{"formula": "KTi6S8", "sg": "P-3", "xc": "r²SCAN", "ρλ figure of merit along the worst transport axis [×10⁻¹⁶ Ω m²]": 39.7}